Calculated properties

ZrMoS$_4$ (space group Cm) was studied in r2SCAN+D3(BJ), where its lattice parameter a equals 12.20 Å, its lattice parameter b equals 3.337 Å, its cell parameter along the c axis equals 5.908 Å, its ρ equals 4.424 g/cm3, its avg. NN distance r$_{NN}$ equals 2.447 Å and its lattice parameter β (conventional cell) equals 100.1 degrees.
Within MS1, TaV$_2$N$_3$ (space group P4/mmm) is found to have a cell volume per atom of 11.0 Å3/atom.
GaAl$_3$N$_3$As (space group Cm) was studied in LDA, where its density of states within about 0.2 eV of the Fermi energy equals 0.093 states/eV per atom.
Within LDA, CuAgCoBr$_4$ (space group I$\bar{4}$) (uniaxial strain ε = +3% along [110]) is found to have a magnetization M of 0.43 μB/atom.
Within PBEsol, MgTlAsCl$_6$ (space group P312) is found to have a frequency of the lowest Γ-point optical mode (negative values denote imaginary frequencies) of 37.32 cm^-1, a mean high-frequency relative permittivity of 3.836, a direction-averaged n(0) of 1.958 and an optical birefringence (extraordinary minus ordinary) of -0.038.
Within HISS+SOC, K$_2$NaInI$_4$ (space group P2/m) (uniaxial strain ε = +1.5% along [010]) is found to have a computed VBM–CBM gap of 3.55 eV.
ZnAlPS (space group R3m) was studied in DD-RSH-CAM, where its computed VBM–CBM gap equals 3.36 eV.
ZrAuHg$_4$ (space group P6/mmm) was studied in HSE06 (remark: without LO-TO splitting), where its maximum zone-center phonon frequency (no LO-TO splitting) equals 135 cm^-1.